First-principles data

Within rev-vdW-DF2, the reaction Ru(PhEt)* → Ru* + PhEt* on Ru(0001) (PhEt: ethylbenzene) (remark: this method puts whole depositions too far uphill) is found to have a reaction energy with each species adsorbed separately of -0.38 eV. cleavage of chlorine from surface-bound SiBr2Cl, with SiBr2 and Cl both staying adsorbed, on TaSi2(10-12) terminated by silicon was studied in optB88-vdW//rev-vdW-DF2 (remark: the same calculation in rev-vdW-DF2 missed its lab check), where its intrinsic activation energy of the surface step, from the adsorbed reactant equals 0.15 eV. a 5-atom Ag cluster on bare TiN(111), ending in Ti (unreacted with the surface) was studied in r2SCAN+rVV10 (remark: this method missed its lab check; the program warned about an electronic state; the slab's magnetism may be an artefact), where its energy of the heaped or upright form less the flat-lying form equals 1.04 eV. Within r²SCAN, the oxygen vacancy paired with hydrogen at an interstitial site in HfZrO4 (HZO) (space group Pc, No. 7) (polar orthorhombic phase, Hf and Zr in alternate (001) planes, charge +1, at a 3-fold site of O, C1 symmetry, local vibrational mode: the 2nd highest of 3) (remark: the H fills the vacancy; the structure may be metastable in r2SCAN) is found to have a harmonic vibrational wavenumber of 967 cm⁻¹.